Simulation summary

Formula  System  Method  Remark  U_eff = E(q+1) + E(q−1) − 2E(q) at q = +1 [eV]
interstitial C near the interface of nitrided SiO2 on the polar faces of 4H-SiC  5.5 Å into the amorphous SiO2 from interface 1, the Si face, (0001), of 4H-SiC against nitrided SiO2, bonded to 1 O + 1 Si at charge +2, bonded to 1 O + 2 Si at charge -1  HSE06 hybrid DFT  one site in one model; includes a wider rearrangement of the stack; this method missed its lab check  -0.73